Calculated properties

Within harmonic transition-state theory on optB88-vdW//rev-vdW-DF2, the surface dissociation step TiBr₄* + * → TiBr₃* + Br* on N/Ti-terminated TiN(100) (remark: the same calculation in rev-vdW-DF2 missed its lab check on barriers) is found to have a log10 of the rate constant of the forward reaction in s⁻¹ at 200 °C of 2.9, a log10 of the rate constant of the forward reaction in s⁻¹ at 300 °C of 4.7, a log10 of the rate constant of the forward reaction in s⁻¹ at 400 °C of 5.9, a base-10 logarithm of the per-site reverse rate constant in s⁻¹ at 300 °C and unit coverages of 9.8 and a log10 of the fraction of gas-phase collisions with the surface that lead to reaction at 300 °C of 0.0.

Within r²SCAN ΔSCF on r²SCAN+rVV10 geometries, a C atom (in CH3; bonded to 3 H, and to Si of the surface) of reacted AlMe2Cl (split into CH3AlCl (on Ni and Si) and CH3 (on Si)) on bare NiSi(010), in the setting Pnma, whose b is the shortest axis (coverage 0.89 per nm²) (remark: its lab check passed, but had no case like this; the thin slab distorts; the surface is metastable, as it has a lower form; other products may be lower) is found to have an E_B(C 1s) (E_F = 0, calibrated to one experimental line) of 283.51 eV.

the surface reaction WO₂(CH₃)Cl(ads) + H(ads) → WO₂Cl(ads) + CH₄(ads) on W(110) was studied in rev-vdW-DF2 (remark: this method puts whole depositions too far uphill), where its energy change of the surface reaction, each species adsorbed on its own equals 0.39 eV.

Within r²SCAN, V_N at an (a+c)-type threading dislocation in aluminum nitride (AlN) [P6₃mc, hexagonal] (b = 1/3⟨11-23⟩, line direction [0001], slip plane (11̄00), lowest-energy core found, one defect every 10.0 Å along the line) is found to have a separation between the most favourable binding site and the centre of the dislocation core in charge state +1 of 4.1 Å and an excess Voronoi volume of its most stable site in the clean dislocation core, for charge state +1 of 3.4 %.

Within HISS, the P–H complex (P_Si–Hᵢ) in 4H-silicon carbide [P6₃mc, hexagonal] (at the h site of Si, total magnetic moment 0 μ_B for q = +2 and 1 μ_B for q = +1, metastable configuration for q = +2) (remark: one charge is never the lowest (negative U); the pair isn't bound at some charges; one vibration describes it poorly; such barriers missed their lab check, and real ones can be far lower) is found to have a hole capture barrier E_b (classical, CCD, initial charge state q = +1) of 0.35 eV.

an unsupported 8-cation-layer (101) slab cleaved from ferroelectric o-HfO₂ (Pca21) (polar axis ∥ c, double-sided HF adsorption at 3 per 36 Å² per face) was studied in LDA on r²SCAN+rVV10 geometries (remark: not checked against measurements; it may have no barrier to the lower form; sensitive to the arrangement of H; only metastable), where its vacuum-level shift on going from the negatively to the positively polarised face equals -1.94 eV.

SiMe3Cl adsorbed on bare anatase TiO2(101) (non-dissociative adsorption, θ = 0.86 nm⁻²) was studied in ωB97M-V//r²SCAN+rVV10 (remark: not checked against measurements; at best metastable, as a reacted form is lower in r2SCAN+rVV10), where its adsorption energy, negative when adsorption is favourable equals -0.80 eV.

AlNTi₂ MAX phase was studied in RPBE + Boltzmann transport (remark: the same calculation in r2SCAN missed its lab check), where its electron mean free path λ along a at 295 K, from the ρλ product and the phonon-limited resistivity equals 7.93 nm, its phonon-limited electron mean free path at 295 K along the c axis, calculated as ρλ divided by the phonon-limited resistivity equals 5.74 nm, its λ_e along a (current-weighted, T = 295 K) equals 8.53 nm and its current-weighted electron mean free path along the c axis at 295 K equals 6.52 nm.